Q: What does LAK on r²SCAN geometries give for a Ga atom (bonded to 4 O; 3.27 Å from the defect) at an O vacancy holding one H (charge +1; as H on metal; the missing O was bonded to 2 Ga and 1 Zn; nearest metals Ga at 1.8 Å, Ga at 2.0 Å, Zn at 2.7 Å, Zn at 2.9 Å and Zn at 3.2 Å) in amorphous InGaZnO4 (cooled at 3 K/ps) (remark: such values missed their lab check; a learned potential made the glass)?
A: The quadrupole coupling C_Q of ⁷¹Ga is 14.7 MHz.